With r2SCAN ΔSCF on r2SCAN+rVV10 geometries, we obtain for a surface Hf atom (bonded to 6 O, and to O of the adsorbate; 1.6 Å below the adsorbate-free surface's top heavy atom; one of 2 alike) beside the adsorbed product of the step O-Si(OEt)3* + H2O → O-Si(OH)(OEt)2* + EtOH (earlier: Si(OEt)4 binds at O-H and loses OEt as EtOH) on hydroxyl-covered monoclinic HfO2(-111) with OH densities of 2.3 nm⁻² (terminal) and 2.3 nm⁻² (bridging) (coverage 0.76 per nm²) (remark: its lab check passed, but had no case like this; its calibration, in a metal, may not carry over; the product may have lower forms; less sure for a transition metal in a compound) an EB(Hf 4f7/2) (adsorbate-free surface E_vac = 0, calibrated to one experimental line) of 21.51 eV.